Calculated properties

We ran hybrid DFT (HSE06) on Si3GeN4O2 (P1) (remark: doubtful: it includes the strain energy of another functional's geometry) and found that its energy relative to the composition-weighted average of Si2N2O and Ge2N2O in their Cmc21 forms is 2.178 meV per atom.